First-principles data

zincblende GaP in F-43m, no. 216, gallium on the phosphorus site (Ga_P), charge 0, spin 1, about C3v symmetry, nucleus: P with 4 Ga at 2.36 Å, 7.72 Å from the atom with the most spin, mean of 6 alike / HSE06 (remark: the ground state is unsure; the isotropic part lacks core polarization) / isotropic hfcc a(³¹P): 8.57 MHz / dipolar ³¹P hyperfine coupling T (A∥ = A_iso + 2T): 3.47 MHz
cubic InP in F-43m, no. 216, phosphorus on the indium site next to phosphorus on the indium site (P_In–P_In), charge +1, spin 1/2, about C1 symmetry, nucleus: P with 4 In at 2.56 to 2.59 Å, 4.21 Å from the atom with the most spin / DD-PBE0 on HSE06 geometries (remark: this charge is never the stable one; the isotropic part lacks core polarization) / isotropic hfcc a(³¹P): 97.7 MHz / dipolar ³¹P hyperfine coupling T (A∥ = A_iso + 2T): 7.81 MHz